First-principles data

PBE0+D3(BJ)-ATM gives ordered Hg$_{0.8}$Zn$_{0.2}$S (No. 160) (ε$_{biax}$ = -0.8% in the (10-10) plane) a calculated direct band gap of 1.255 eV.